Ba2Au2Ga in C2/m / DFT (r2SCAN) / colour CIELAB (L*): 81 / colour CIELAB (a*): -1 / colour CIELAB (b*): 14 / colour CIELAB (C*): 14
CaAgZn in Pnma / DFT (r2SCAN) / colour CIELAB (L*): 88 / colour CIELAB (a*): -2 / colour CIELAB (b*): 1 / colour CIELAB (C*): 2
SrNiSn<sub>2</sub> in Cmcm / DFT (r2SCAN) / colour CIELAB (L*): 71 / colour CIELAB (a*): 3 / colour CIELAB (b*): -1 / colour CIELAB (C*): 3
La<sub>2</sub>WMoC<sub>3</sub> in Cm / DFT (r2SCAN) / colour CIELAB (L*): 72 / colour CIELAB (a*): 3 / colour CIELAB (b*): 5 / colour CIELAB (C*): 5
Sc<sub>5</sub>MgNi<sub>4</sub> in P4/mmm / DFT (r2SCAN) / colour CIELAB (L*): 70 / colour CIELAB (a*): 2 / colour CIELAB (b*): 3 / colour CIELAB (C*): 4
NiRu2B2 in P4/mbm / DFT (r2SCAN) / colour CIELAB (L*): 85 / colour CIELAB (a*): -1 / colour CIELAB (b*): 3 / colour CIELAB (C*): 3
Sr<sub>4</sub>Pd in Pm-3m / DFT (r2SCAN) / colour CIELAB (L*): 83 / colour CIELAB (a*): 4 / colour CIELAB (b*): 15 / colour CIELAB (C*): 15
CaCoSi in P4/nmm / r2SCAN+rVV10 / colour CIELAB (L*): 72 / colour CIELAB (a*): 4 / colour CIELAB (b*): 13 / colour CIELAB (C*): 14